crystal; space group; system; theory; electron affinity [eV]
CaC4O4; I41/amd; (110) surface, 7.3 Å film; HISS; 2.8